Computed values

| Formula | System | Functional | Remark | Result |
|---|---|---|---|---|
| amorphous gallium zinc oxide with an atomic Ga:Zn ratio of 1:1 | O atom (neighbours Ga at 1.82 Å (which has 4 O), Zn at 1.91 Å (4 O), Zn at 1.98 Å (4 O); 3.44 Å from the defect) at an O vacancy holding two H (charge 0; as two H on metals; the missing O was bonded to 2 Ga and 1 Zn; nearest metals Ga at 1.8 Å, Ga at 1.9 Å, Zn at 2.4 Å, Zn at 2.6 Å and Ga at 3.4 Å) | HSE06 on r²SCAN geometries | such values missed their lab check; a learned potential made the glass; includes a lasting rearrangement of the glass | quadrupole coupling C_Q of ¹⁷O 4.02 MHz; field-gradient asymmetry η 0.78 |
| amorphous-phase Ga<sub>2</sub>O<sub>3</sub> | reaction Ga-O + H2S → Ga-SH + H-O of one molecule with one Ga-O bond, at one 1.91 Å bond picked for a low transition state, with the attacked Ga bonded to 5 O, and the leaving O to 3 Ga at angles of 120° and 121° to the bond, in the product | r²SCAN+rVV10 | a learned potential made the glass; other bonds change too; the attacked bond doesn't fully break | distance from the attacked Ga to the leaving O 2.16 Å; distance from the attacked Ga to the molecule's S 2.34 Å; distance from the molecule's S to the transferred H 3.71 Å; distance from the leaving O to the transferred H 0.99 Å |
| H interstitial in an amorphous In-Ge mixed oxide (In:Ge = 5:1 by moles of metal) | 155-atom sample no. 1 | DD-PBE0 | a learned potential made the glass; the activation energy is too high, to judge by measurements on In-Ga-Zn oxides | long-range migration barrier from the deepest site (charge +1) 0.93 eV |
| reaction of Ge(OGeH<sub>3</sub>)<sub>2</sub>(OH)–OGeH<sub>3</sub> (model compound for GeO<sub>2</sub>) with HF and the H<sub>3</sub>O⁺ ion that cleaves the Ge–O linkage in water | 3 further explicit waters, etchant at 1 mol/L, its parts already together, associative path | LC-ωPBE-D3(BJ)/SMD//B3LYP-D4 | this method missed its lab check | Gibbs energy of the reactant complex relative to the separated reactants (25 °C) 12.1 kJ/mol; Gibbs energy of the first transition state relative to the separated reactants (Ge-F forms and 2 H transfers, 25 °C) 38.3 kJ/mol; Gibbs energy of the intermediate relative to the separated reactants (adduct, 25 °C) 8.6 kJ/mol; Gibbs energy of the second transition state relative to the separated reactants (Ge-O breaks, 25 °C) 24.4 kJ/mol; Gibbs energy of the product complex relative to the separated reactants (25 °C) 9.2 kJ/mol |
| WF6 adsorbed on fluorinated bixbyite Y2O3(111), with 9.3 F per nm² | coverage 0.52 per nm², intact | ωB97M-V//r²SCAN+rVV10 | not checked against measurements; one of several forms of this termination | adsorption energy (negative if bound) -2.50 eV |
| vertical heterostructure of one HfSe<sub>2</sub> monolayer on one polar α-In<sub>2</sub>Se<sub>3</sub>-type Al<sub>2</sub>Se<sub>3</sub> monolayer | 1×1 on 1×1 cells, the polar layer strained to fit, the polar layer's dipole towards HfSe2, which lies on its fourfold side | rev-vdW-DF2 | not checked against measurements; rough, as the gap is nearly or fully closed | electrostatic potential step (vacuum above minus below) 1.366 V |
| a single Bi adatom on Si(100)-(2×1), with one Cl on each dimer atom | - | transition-state theory on HSE06//r²SCAN+rVV10 with r²SCAN+rVV10's prefactor | the same calculation in r2SCAN+rVV10 missed its lab check on barriers; the adatom is metastable, as it's lower once it enters or rearranges the surface; the prefactor is assumed, and may be tenfold off; only a scale, as the barrier is under 3 kT | rate per path of hopping in the second easiest direction (25 °C) 3.2e+11 s⁻¹; rate per path of hopping in the second easiest direction (100 °C) 3.3e+11 s⁻¹; rate per path of hopping in the second easiest direction (250 °C) 3.4e+11 s⁻¹; rate per path of hopping in the second easiest direction (400 °C) 3.4e+11 s⁻¹ |
| Ni(Me-amd)2 adsorbed on Ni/Si-terminated NiSi(111) precovered with 3.9 I per nm² | 1.54 nm² cell, Me-amd: N,N'-dimethylacetamidinate | rev-vdW-DF2 | the surface itself rearranges; the layer rearranges into a higher form than its reference, and a lower one may exist; an adsorbed state may be short-lived; it may split as it lands | net Bader charge on the adsorbate -1.37 e; work function change on adsorption -1.09 eV; highest harmonic wavenumber of the adsorbate 3075 cm-1 |
| wurtzite ZnO(0001) with a bridging hydroxyl coverage of 5.6 OH/nm² | reaction OH* + N2H4 → NHNH2* + H2O (surface group's replacement), 1.08 nm² cell | ωB97M-V//r²SCAN+rVV10 | not checked against measurements; a more strongly bound state lies off this path; the polar slab has an unscreened field | adsorption energy before reaction (negative if bound) -1.37 eV |
| gaseous ZrMe(OMe) | name: methoxo(methyl)zirconium | G0W0@ωB97X-D3(BJ)//ωB97X-D3(BJ) | not checked against measurements; a ground state's spin is unsure | binding energy of occupied level 13 (counted from the highest, with levels of like energy grouped) 36.6 eV |
| amorphous In-Ga-Zn oxide (In:Ga:Zn = 1:2:1) | Ga atom (bonded to 5 O at 1.90 to 2.03 Å), defect-free, quenched sample 8 | HSE06 on r²SCAN geometries | such values missed their lab check; a learned potential made the glass | quadrupole coupling C_Q of ⁷¹Ga 5.8 MHz |
| the aqueous cleavage of the Si-N bond of Si(NHSiH3)(NH2)2-NHSiH3 (a cluster model of silicon nitride) by H3PO4 with H3O⁺ | 3 further explicit waters, etchant at 1 mol/L, its parts already together, associative path | r²SCAN-D4/SMD//B3LYP-D4 | this method missed its lab check | Gibbs energy of the reactant complex relative to the separated reactants (25 °C) -25.6 kJ/mol; Gibbs energy of the first transition state relative to the separated reactants (Si-O forms, 25 °C) -9.9 kJ/mol; Gibbs energy of the first intermediate relative to the separated reactants (adduct, 25 °C) -83.3 kJ/mol; Gibbs energy of the second transition state relative to the separated reactants (H transfer, 25 °C) -58.2 kJ/mol; Gibbs energy of the second intermediate relative to the separated reactants (adduct, 25 °C) -68.1 kJ/mol; Gibbs energy of the third transition state relative to the separated reactants (H transfer, 25 °C) -55.1 kJ/mol |
| amorphous gallium zinc oxide with an atomic Ga:Zn ratio of 5:1 | Ga atom (bonded to 5 O at 1.87 to 2.23 Å), defect-free, quenched sample 6 | r2SCAN meta-GGA | such values missed their lab check; a learned potential made the glass | quadrupole coupling C_Q of ⁷¹Ga -11.4 MHz; field-gradient asymmetry η 0.42 |
| amorphous indium gallium oxide with an atomic In:Ga ratio of 1:5 | O atom (neighbours Ga at 1.87 Å (which has 4 O), Ga at 1.89 Å (4 O), In at 2.11 Å (5 O); 2.23 Å from the defect) at an O vacancy (charge 0; the missing O was bonded to 3 Ga; nearest metals Ga at 1.5 Å, Ga at 1.6 Å, Ga at 2.3 Å, In at 3.1 Å and Ga at 3.4 Å), 1 eV broadening, energy scale calibrated to ZnO's measured peak | LAK with a full core hole on r²SCAN geometries | not checked against measurements; a learned potential made the glass | peak cross-section of the O K-edge absorption (1st of 4 peaks) 0.95 Mb; peak cross-section of the O K-edge absorption (2nd of 4 peaks) 1.01 Mb; peak cross-section of the O K-edge absorption (3rd of 4 peaks) 0.52 Mb; peak cross-section of the O K-edge absorption (4th of 4 peaks) 0.43 Mb |
| diffusion of the interstitial H along the coincidence interface of Si-terminated CoSi2(111) with Ta-terminated WC-type TaN(0001) | matched at 7:12 surface cells, rotated by 10.9°, TaN strained by -2.2% and -2.2% | RPBE | the same calculation in r2SCAN missed its lab check; an idealized interface | segregation energy from the same defect in bulk CoSi2 (negative if bound) -1.19 eV |
| saddle-point configuration for an inward S hop at the W(100) surface | 1.2 S atoms/nm², between its most stable site on the surface and that 2.15 to 4.3 Å deep | rev-vdW-DF2 | the saddle leads to a state with a displaced host atom | vibrational frequency of S in the fixed host (lower of two modes across the path) 291 cm⁻¹; vibrational frequency of S in the fixed host (higher of two modes across the path) 465 cm⁻¹ |